Calculated properties

With MACE-MPA-0 (machine-learned potential), we obtain for HgZnSi2O6 [P3m1] a lowest q = 0 optical phonon frequency ν_opt (minus sign if imaginary) of 18.79 cm⁻¹.
With r²SCAN+rVV10, we obtain for Fe₃Cu [Pmm2] a magnetization M of 2.07 μB per atom.